Computed values

* MgIn₁₄Sn (space group Amm2, no. 38): r²SCAN electrons per atom (filled shells, Sn 5p) 2.5, band centre from the Fermi level (filled shells, Sn 5p) -2.94 eV
* Pd₃PtBi₄ (space group Cm, no. 8): r²SCAN unscreened plasma energy of free electrons 4.93 eV, least unscreened plasma energy over polarisations 4.51 eV, lowest plasmon 11.10 eV, plasmonic quality −ε1/ε2 at 633 nm 0.31, sunlight absorbed by an opaque piece 33 %, daylight through a 10 nm film 18 %